PBEsol+D3(BJ) gives orthorhombic BaCaAg2TeSF2 (Imm2, #44) a theoretical bandgap energy of 1.19 eV.
LDA gives monoclinic NbAu5 (P2/m, #10) a theoretical bandgap energy of 0.00 eV.
HSE gives tetragonal Hf4Fe2PdPtSb4 (I-4, #82) a theoretical bandgap energy of 1.41 eV.
LDA predicts that the tetragonal MgHf2Ir3(101) surface (P4/mmm, #123) (6.0 Å film) has a theoretical bandgap energy of 0.00 eV.
HSE predicts that the tetragonal Fe4Co3PtNi2(110) surface (P4mm, #99) (6.0 Å film) has a theoretical bandgap energy of 0.00 eV.
LDA predicts that L12 FePt3 (Pm-3m, #221) has a theoretical bandgap energy of 0.00 eV.
HISS predicts that MgVRu2 (P4/mmm) has a theoretical bandgap energy of 0.00 eV.
r2SCAN+SOC predicts that the monoclinic Sc5HfN6(010) surface (C2/m, #12) (14.2 Å film) has a theoretical bandgap energy of 0.00 eV.
r2SCAN+D3(BJ)-ATM gives rhombohedral ordered Cd0.4Zn0.6Se (R3m, #160) a theoretical bandgap energy of 1.29 eV.
HSE12 predicts that the tetragonal CaPt2AlSi(100) surface (P4/nmm, #129) (16.5 Å film) has a theoretical bandgap energy of 0.00 eV.
r²SCAN gives the tetragonal Nb8Au(100) surface (I4/mmm, #139) (4.8 Å film) a theoretical bandgap energy of 0.00 eV.
HSE predicts that the tetragonal Sc2MoO6(001) surface (P4_2/mnm, #136) (13.9 Å film) has a theoretical bandgap energy of 3.11 eV.